Computed values

- reaction Ir(acac)(CO)2(g) + 9/2 O2(g) → Ir(s) + 6 CO2(g) + CO(g) + 7/2 H2(g), acac: acetylacetonate: CCSD(T) with measured sublimation enthalpies reaction enthalpy at 298 K -18.61 eV
- reaction Co(acac)3(g) + AlH3(N(CH3)3)(g) → CoAl(s) + 11/2 C2H4(g) + HCN(g) + 6 CO(g) + 5 H2(g), acac: acetylacetonate: rev-vdW-DF2 (remark: this method missed its lab check, putting depositions too far uphill) electronic reaction energy 12.89 eV, reaction free energy with each gas at 1 bar (200 °C) 0.04 eV, reaction free energy with each gas at 1 bar (300 °C) -2.27 eV, reaction free energy with each gas at 1 bar (400 °C) -4.58 eV
- amorphous InGaZnO4 (cooled at 3 K/ps), O atom (bonded to 2 In and 2 Ga; 3.37 Å from the defect) at interstitial H (charge +1; as a hydroxyl; nearest metals Ga at 2.5 Å, Zn at 2.7 Å, Zn at 2.7 Å, In at 2.8 Å and Zn at 2.8 Å): r2SCAN meta-GGA (remark: such values missed their lab check; a learned potential made the glass) quadrupole coupling C_Q of ¹⁷O -1.90 MHz, field-gradient asymmetry η 0.67
- aqueous cleavage of the Si-Ge bond of Si(OSiH3)(GeH3)2-GeH3 (a cluster model of SiGe under its native oxide) by F⁻, 3 additional explicit H₂O, etchant at 1 mol L⁻¹, associative reaction path: LC-ωPBE-D3(BJ)/SMD//B3LYP-D4 (remark: this method missed its lab check; no saddle was found, so a constrained structure stands in for it) Gibbs energy of the second transition state relative to the separated reactants (Si-Ge breaks, 25 °C) 71.7 kJ/mol
- thermal ALD of Mo3Si on Si-terminated Mo3Si(110) from MoBr4, then SiH4, doses: 10 Pa for 2 s then 100 Pa for 10 s, with 5 s purges: a mean-field microkinetic model on r²SCAN+rVV10//rev-vdW-DF2 (worse than guessing on published processes) (remark: this model missed its lab check; growth from the precursor alone may be false; some by-products' volatility is assumed; self-limited growth, off the film's composition; the amount may depend on the film's assumed reach) net Mo growth per cycle (300 °C) 16 atoms/nm², net Si growth per cycle (300 °C) 32 atoms/nm²
- lanthanum and niobium co-doped Hf₀.₅Zr₀.₅O₂, monoclinic P21/c polymorph, 12.5% and 12.5% of cation sites respectively, zero pressure, one Hf₁₂Zr₁₂La₄Nb₄O₆₄ SQS: HSE06 on r²SCAN+rVV10 geometries (remark: not checked against measurements) energy relative to the polar Pca21 phase -21.0 meV per formula unit
- β-Si3N4(0001) with 6.0 F and 6.0 NH per nm², etch step (*N)2(*NH)SiF + CH3F(g) → (*N)2SiF2 + *NH(CH3) (CH3F breaking the Si-N back bond (to *NH)), 1.50 nm² cell: HSE06-D3(BJ)//r²SCAN+rVV10 with a CCSD(T) cluster correction (remark: r2SCAN+rVV10 missed its lab check on barriers; a lower path may exist) activation barrier (from the adsorbed state) 4.07 eV, transition-state energy (relative to the separated reactants) 3.74 eV, reverse barrier (from an intermediate) 2.62 eV, overall barrier (largest rise from any state to a later one) 4.07 eV
- amorphous form of GaF₃, reaction Ga* + 3 F* + CH4(g) → Ga vacancy + GaF2(CH3)(g) + HF(g) at a top Ga atom (originally bonded to 5 F), simulation cell with a 1.39 nm² cross-section parallel to the surface: HSE06-D3(BJ)//r²SCAN+rVV10 (remark: r2SCAN+rVV10 missed its lab check on which materials etch; one site of one small amorphous model) overall reaction energy per atom removed 3.23 eV
- Ta in place of one Pt atom in the top plane of the Pt(111) surface: RPBE on rescaled rev-vdW-DF2 geometries (remark: the same calculation in rev-vdW-DF2 missed its lab check on pure metals) substitution energy (Ta taken from solid Ta, Pt returned to solid Pt) -2.49 eV, segregation energy (from the like site 4.6 Å deep, negative if this site is favored) 1.08 eV
- TaB2 (P6/mmm), H trapped at a vacancy of B: PBEsol on rescaled r²SCAN geometries (remark: not checked against measurements; the real crystal is probably full of vacancies, unlike this ideal one) log10 of the vacancies per host atom needed to trap half of the H (100 °C) -22.0, log10 of the vacancies per host atom needed to trap half of the H (400 °C) -12.4, log10 of the vacancies per host atom needed to trap half of the H (800 °C) -7.9
- CHCHCHC(ads) → CCHCHC(ads) + H(ads) on the W(110) surface: harmonic transition-state theory on rev-vdW-DF2 (remark: this method missed its lab check on barriers) log10 of the forward rate constant in s⁻¹ (200 °C) 7.5, log10 of the forward rate constant in s⁻¹ (300 °C) 8.5, log10 of the forward rate constant in s⁻¹ (400 °C) 9.2, log10 of the backward rate constant in s⁻¹ (300 °C, per site at unit coverages) 4.7
- B1-phase GaN with Mg occupying 8.33% and Hf occupying 8.33% of cation sites, zero pressure, one Ga₄₀Mg₄Hf₄N₄₈ SQS: r²SCAN+rVV10 (remark: not checked against measurements) lattice constant a 4.258 Å
- isolated indium atom adsorbed on pristine monoclinic HfO₂(1̄11), not reacted with the substrate: r²SCAN+rVV10 (remark: this method missed its lab check) binding energy against the free atom (positive if bound) 1.54 eV
- As substituting for one Mo atom at a depth of 5.2 Å in Mo(111): r²SCAN+rVV10 on rescaled rev-vdW-DF2 geometries (remark: the same calculation in rev-vdW-DF2 missed its lab check on pure metals) substitution energy (As taken from gaseous AsH3 minus 3/2 H2, Mo returned to solid Mo) 0.05 eV
- elementary step Ta(CH₃)₃Cl₂* + * → Ta(CH₃)₃Cl* + Cl* on TaSi₂(101̄2) with Si termination: optB88-vdW//rev-vdW-DF2 (remark: the same calculation in rev-vdW-DF2 missed its lab check) activation barrier from the adsorbed reactant 0.24 eV, energy of the transition state relative to the gas-phase reactant -0.85 eV
- clean Co(0001) surface, surface Co atom (bonded to 9 Co, and to Si and Cl of the adsorbate; 0.2 Å above the adsorbate-free surface's top heavy atom) beside reacted SiCl4 (split into Cl2Si (on Co) and 2 × Cl (on Co)), θ = 1.19 nm⁻²: RPBE ΔSCF on r²SCAN+rVV10 geometries (remark: its lab check passed, but had no case like this; other products may be lower; about the mean of a spin-split line) core-level Co 2p3/2 binding-energy shift (relative to the substrate's own line) -0.17 eV
- monoclinic ordered Hf₀.₅Zr₀.₅O₂ (Pc), C incorporated on the O sublattice, polar orthorhombic phase, Hf and Zr in alternate (001) planes, charge -1, spin 1/2, on the O site with 2 Hf and 2 Zr at a mean 2.19 Å, about C1 symmetry, nucleus: O with 2 Zr at 2.13 to 2.25 Å and 2 Hf at 2.15 to 2.27 Å, 2.53 Å from the atom with the most spin: r²SCAN on HSE06 geometries (remark: this charge is never the stable one; in a test radical the isotropic part was over 25% off the all-electron value) isotropic ¹⁷O hyperfine coupling a -36.1 MHz, axial ¹⁷O hyperfine coupling b (A∥ = a + 2b) -10.7 MHz
- the gas-phase reaction Ti(OMe)4 + HF → TiF(OMe)3 + MeOH: CCSD(T)//PBE0-D3(BJ) (remark: not checked against measurements) reaction enthalpy at 298 K -39.6 kJ/mol
- gaseous gallium tribromide (GaBr3), Br atom (bonded to Ga; one of 3 alike), isolated molecule: HSE06 ΔSCF on r²SCAN+rVV10 geometries (remark: its lab check passed, but lacked some of these elements) core-level Br 3d5/2 binding energy (from the vacuum level, calibrated to one measured line) 76.36 eV, core-level Br 3d5/2 binding-energy shift (relative to Br bonded to H in gaseous HBr) -1.00 eV
- W on Zr's site in amorphous Ru50Zr50, mean over sites: RPBE on r²SCAN geometries (remark: not checked against measurements; a learned potential made the glass; only 1 site gave a value) substitution energy (against bulk W and bulk Zr) 1.60 eV
- gas-phase ion-pair formation e⁻ + GeH2(NMe2)2 → GeH(NMe2)2⁺ + H⁻ + e⁻: r²SCAN-D4//ωB97X-D3(BJ) (remark: not checked against measurements) thermochemical threshold energy at 0 K 8.48 eV
- InGaZnO₄ (space group R3m) with 1.56% H substitution on the O sublattice (7.7×10²⁰ cm⁻³), crystal with Ga and Zn in separate layers, periodic array of neutral dopants, site beside 1 Ga and 3 Zn, at the undoped r2SCAN lattice, no spin-orbit coupling: r2SCAN meta-GGA (remark: not checked against measurements; the Fermi level is uncertain) Fermi level above the conduction band edge 0.877 eV
- aqueous reaction between the OH⁻ anion and Si(OH)₃-C(SiH₃)₃ (a cluster analogue of SiC or SiCO) that breaks the Si–C linkage, 3 additional explicit H₂O, etchant at 1 mol L⁻¹, associative reaction path: LC-ωPBE-D3(BJ)/SMD//B3LYP-D4 (remark: this method missed its lab check) Gibbs energy barrier at 25 °C (largest rise from the reactants or any minimum reached first) 72.2 kJ/mol, log10 of the Eyring rate per bond in s⁻¹ (25 °C, 1 mol/L of etchant) 0.1
- bare Cu(100) surface, ordered monolayer of the phosphonic acid C8H19O3P (R-PO(OH)2 → RPO3* + H2, R = octyl), molecules packed at 4.51 per nm², 2 to a cell: optB88-vdW on rev-vdW-DF2 geometries (remark: this kind of calculation missed its lab check; such changes were mostly too negative; noisy by about 0.05 eV) change in work function on coating 0.03 eV
- diffusion of the Si self-interstitial along the coincidence interface of Si-terminated CoSi2(111) with two sheets of graphene, 3:7 surface unit cell match, twist angle 10.9°, graphene strain 0.1% and 0.1%: rev-vdW-DF2 (remark: the same calculation in r2SCAN missed its lab check; an idealized interface; the defect's lowest form includes an antisite, and might come apart) segregation energy from the same defect in bulk CoSi2 (negative if bound) -1.67 eV
- TiSi₂(001) (Strukturbericht C54, clean surface), surface Si atom (bonded to 2 Si and 4 Ti, and to In of the adsorbate; level with the adsorbate-free surface's top heavy atom; one of 2 alike) beside reacted InMe3 (split into C2H6In (on Si and Ti) and CH3 (on Si)), θ = 0.64 nm⁻²: r²SCAN ΔSCF on r²SCAN+rVV10 geometries (remark: its lab check passed, but had no case like this; the thin slab distorts; the surface is metastable, as it has a lower form; other products may be lower) core-level Si 2p3/2 binding energy (from the Fermi level, calibrated to one measured line) 99.01 eV, core-level Si 2p3/2 binding-energy shift (relative to the substrate's own line) 0.03 eV, initial-state part of the Si 2p3/2 shift (relative to the substrate's own line) 0.12 eV, final-state (screening) part of the Si 2p3/2 shift (relative to the substrate's own line) -0.09 eV
- self-supporting (001)-cut sheet of tetragonal anatase (I41/amd) TiO₂ made up of 3 layers of cations, adsorbate-free: one-shot HSE06 on r²SCAN+rVV10 orbitals and geometries (remark: not checked against measurements; one-shot gaps come out too wide in this compound; the k-mesh can miss a band edge) electron affinity (from the bulk band edge, mean of both faces) 3.92 eV
- gas-phase electron-impact dissociative ionization Zr(CF₃)Cl₃ + e⁻ → CF₃⁺ + ZrCl₃ + 2e⁻: B2GP-PLYP-D3(BJ)//ωB97X-D3(BJ) (remark: not checked against measurements) thermochemical threshold energy at 0 K 11.85 eV
- gas-phase reaction cyclo[CH2CH2CH2CH2CH2CH2CHCH] → cyclo[CH2CH2CH2CH2CH2CHCHCH] + H: ωB97M-V//PBE0-D3(BJ) (remark: not checked against measurements) reaction enthalpy at 298 K 348.5 kJ/mol
- gaseous InMe3(NMe3)⁺, doublet, cation of: trimethyl(trimethylamine)indium: ωB97X-D3(BJ) shortest In-C distance (center to ligand) 2.114 Å, longest In-C distance (center to ligand) 2.610 Å, In-N distance 2.298 Å, smallest C-In-C angle 95 degrees, largest C-In-C angle 150 degrees, smallest C-In-N angle 97 degrees
- *RhH(PF₃) → *Rh(PF₃) + *H on the Al/Rh-terminated RhAl(110) facet: r²SCAN+rVV10//rev-vdW-DF2 (remark: the same calculation in rev-vdW-DF2 missed its lab check) activation barrier from the adsorbed reactant 0.28 eV
- the gas-phase reaction SiH3OCH(CH3)2 → SiH2OCH(CH3)2 + H: RPBE//PBE0-D3(BJ) (remark: not checked against measurements) reaction enthalpy at 298 K 350.0 kJ/mol